Calculated properties

The (010) surface of Pb3CdSnTe5 (space group Cm) (6.7 Å film) was studied in HSE06, where its ⟨dNN⟩ equals 2.895 angstrom, its extent of the slab's atomic coordinates along the surface normal equals 4.647 angstrom and its shortest interatomic distance equals 2.696 angstrom.
Within r2SCAN, the (010) surface of Ta5Mo (space group Cmmm) (20.8 Å film) is found to have a ⟨dNN⟩ of 2.782 angstrom, an extent of the slab's atomic coordinates along the surface normal of 18.50 angstrom and a shortest interatomic distance of 2.717 angstrom.
The (112̄0) surface plane of MgCN₂ (magnesium cyanamide) (space group No. 194) (8.1 Å thick film) was studied in HSE06, where its ⟨dNN⟩ equals 1.442 angstrom, its extent of the slab's atomic coordinates along the surface normal equals 6.633 angstrom and its shortest interatomic distance equals 1.214 angstrom.
Within r2SCAN, the (110) surface of RuNbO4 (space group I41md) (9.6 Å film) is found to have a ⟨dNN⟩ of 1.915 angstrom, an extent of the slab's atomic coordinates along the surface normal of 9.324 angstrom and a shortest interatomic distance of 1.838 angstrom.
The (010) surface of NaPSe3 (space group C2/m) (11.5 Å film) was studied in HSE06, where its ⟨dNN⟩ equals 2.325 angstrom, its extent of the slab's atomic coordinates along the surface normal equals 11.41 angstrom and its shortest interatomic distance equals 2.109 angstrom.
Within PBEsol, a (001) surface slab of Mg₄Y₃Cu₂ (around 8 Å in thickness, indices relative to the ordered structure's axes, outermost Y exchanged for Sc) is found to have a ⟨dNN⟩ of 2.750 angstrom, a thickness t measured between outermost atomic centres of 5.225 angstrom and a dNN between a substituted site and the rest of the film of 2.555 angstrom.
The (10-11) surface of Ba3Sr2In4 (space group P-3m1) (4.6 Å film) was studied in r2SCAN, where its ⟨dNN⟩ equals 3.475 angstrom, its extent of the slab's atomic coordinates along the surface normal equals 3.944 angstrom and its shortest interatomic distance equals 3.360 angstrom.
Within r2SCAN, a (1 0 0)-oriented ZnAl surface (space group No. 129) (12.7 Å thick film) is found to have a ⟨dNN⟩ of 2.689 angstrom, an extent of the slab's atomic coordinates along the surface normal of 11.04 angstrom and a shortest interatomic distance of 2.621 angstrom.
Within r2SCAN, a (112̄0)-oriented Pb₃Se₂Te surface (space group No. 164) (6.6 Å thick film) is found to have a ⟨dNN⟩ of 2.968 angstrom, an extent of the slab's atomic coordinates along the surface normal of 4.661 angstrom and a shortest interatomic distance of 2.861 angstrom.
Within r2SCAN, a (0 0 1)-oriented TiTa surface (space group No. 129) (12.9 Å thick film) is found to have a ⟨dNN⟩ of 2.803 angstrom, an extent of the slab's atomic coordinates along the surface normal of 11.13 angstrom and a shortest interatomic distance of 2.775 angstrom.
a (1 1 0)-oriented Fe₃Co₂Ni surface (space group No. 99) (5.2 Å thick film) was studied in PBEsol, where its ⟨dNN⟩ equals 2.421 angstrom, its extent of the slab's atomic coordinates along the surface normal equals 3.592 angstrom and its shortest interatomic distance equals 2.380 angstrom.
Within HSE06, a (0 1 0)-oriented CdZn₄Se₄Te surface (space group No. 44) (4.1 Å thick film) is found to have a ⟨dNN⟩ of 2.429 angstrom, an extent of the slab's atomic coordinates along the surface normal of 3.263 angstrom and a shortest interatomic distance of 2.379 angstrom.
Within r2SCAN, a (0 1 0)-oriented Rb₄NiO₄ surface (space group No. 12) (12.7 Å thick film) is found to have a ⟨dNN⟩ of 2.213 angstrom, an extent of the slab's atomic coordinates along the surface normal of 11.73 angstrom and a shortest interatomic distance of 1.775 angstrom.
Within r2SCAN, a (1 1 0)-oriented RuNi₄Al₅ surface (space group No. 123) (8.2 Å thick film) is found to have a ⟨dNN⟩ of 2.441 angstrom, an extent of the slab's atomic coordinates along the surface normal of 6.379 angstrom and a shortest interatomic distance of 2.366 angstrom.
Within HSE06, a (1 0 0)-oriented Cs₂TlCl₅ surface (space group No. 107) (11.6 Å thick film) is found to have a ⟨dNN⟩ of 2.790 angstrom, an extent of the slab's atomic coordinates along the surface normal of 11.16 angstrom and a shortest interatomic distance of 2.465 angstrom.
Within r²SCAN+D3(BJ), a sheet of RhTeCl (space group C2/m) (3 layers) is found to have a ⟨dNN⟩ of 2.529 angstrom, a thickness t measured between outermost atomic centres of 14.27 angstrom and a mean interlayer spacing ⟨d⟩ of 5.761 angstrom.